Compound	Symmetry	System	Theory	Remark	Result	expt.
barium manganite (BaMnO3)	#186	no spin	PBEsol+U	doubtful: it includes the strain energy of another functional's geometry	total energy relative to the ferromagnetically initialized calculation 2013 meV per Mn atom	-
HfTiO4	P21/m	at 1.5 GPa	DFT (PBE)	doubtful	direction-averaged hole mass m_h (harmonic mean) 1.932 m₀	-
HfAg3C	#221	-	DFT (PBEsol)	without LO-TO splitting	maximum zone-center phonon frequency (no LO-TO splitting) 475 cm^-1	-
SnGe2Te3	P1	-	GLLB-SC	-	computed bandgap 0.48 eV	-
Hf4Se5Te3	#8	Cm order with 54% unlike pairs	DFT (r2SCAN)	doubtful: it includes the strain energy of another functional's geometry	E_form -1.32 eV per atom	-
NbWCo6	#187	-2.4% biaxial strain in the (0001) plane	MACE-MPA-0 (machine-learned potential)	-	strain energy E_s 22.11 meV atom⁻¹; mean in-plane stress (negative in compression) -12.93 GPa	-
BePdF6	#148	-3.6% biaxial strain in the (0001) plane, other dimensions held	DFT (PBE)	-	mean NN distance 1.772 Å; smallest first-neighbour distance of beryllium 1.748 Å; longest Be–neighbour distance in the first coordination sphere 1.748 Å	-
Zn2SeTe	#156	-3.6% uniaxial strain along [0001]	DFT (PBE)	-	computed bandgap 0.60 eV	unstrained ZnSe0.5Te0.5 (alloy, F-43m): band gap 2.3 eV
Co8Sb3As	#99	no spin	optB86b-vdW	doubtful: it includes the strain energy of another functional's geometry	total energy with respect to the ferromagnetically initialised solution 18.18 meV per Co atom	-
TaHf2C3	#164	-	MS2	-	D(E) averaged from about 0.2 eV below to about 0.2 eV above E_F 0.219 states/eV per atom	-
KMnI3	#194	-	DFT (PBE)	-	computed minimum vertical band gap 1.757 eV	-
Ti3Mo5N8	Pmm2	+1.5% uniaxial strain along [001]	DFT (PBE)	-	mean atomic volume 10.0 Å3/atom	-
cubic barium titanate	#221	+3.6% shear strain between [001] and [110]	CHGNet 0.3.0 (machine-learned potential)	-	strain energy E_s 4.978 meV atom⁻¹; shearing stress 3.400 GPa	-
MgCrO2	#166	-	DFT-LDA	not the ground state	net spin moment 0.52 μB/atom	-
titanium orthosilicate (TiSiO4)	#109	-	DFT (PBEsol)	-	direction-averaged hole mass m_h (harmonic mean) 1.544 m₀	-
HfSn3Se6S2	-	2D sheet, +1.5% biaxial strain in its plane	DFT (r2SCAN)	-	ionisation energy 6.61 eV	-